Computed values

* NbWO4 (space group P21/c), at 4 GPa: DFT-PBE calculated E_gap 0.00 eV
* Sb2Te3, sheet, -1% biaxial strain in its plane: HSE06@PBE calculated E_gap 1.03 eV
* VMoS2Te2 (space group P3m1): PBE+D3(BJ) calculated E_gap 0.00 eV
* CaCdSn (space group P-62m): PBE+D3(BJ) calculated E_gap 0.00 eV
* TiZrSi4 (space group Amm2), on the lattice of TiVSi4: DFT-PBE calculated E_gap 0.00 eV
* ScTaAl2 (space group Pmn21), -2% biaxial strain in the (001) plane: DFT-PBEsol calculated E_gap 0.00 eV
* WTiO4 (space group P-421m), +1.5% biaxial strain in the (001) plane: DFT-PBE calculated E_gap 0.00 eV
* MoSTe (space group R3m), -2.4% biaxial strain in the (0001) plane: DFT (LDA) calculated E_gap 0.48 eV
* Ge3N4 (space group I-43d), at 6 GPa: PBE0@PBE calculated E_gap 4.44 eV
* Li2Be2SiS (space group P4mm): DFT-PBE calculated E_gap 0.57 eV
* BP (space group P-6m2), started as P-6m2: AM05 calculated E_gap 0.53 eV [experiment: BP (zinc blende, F-43m): band gap 2.0 eV]
* Fe4CoNi (space group Amm2), +2.25% shear strain between [010] and [100]: DFT-PBEsol calculated E_gap 0.00 eV
* InB3N3Sb (space group Pmm2), at 6 GPa: PBE+D3(BJ) calculated E_gap 0.00 eV
* Al2PAs (space group P3m1): DFT (LDA) calculated E_gap 1.67 eV
* KCaCO3F (space group P-6m2), +2% biaxial strain in the (0001) plane, other dimensions held: DFT-PBEsol calculated E_gap 4.27 eV
* BiSbTe3 (space group Cm): DFT (LDA) (remark: doubtful: the gap is so narrow that the bands may be crossed or inverted) calculated E_gap 0.02 eV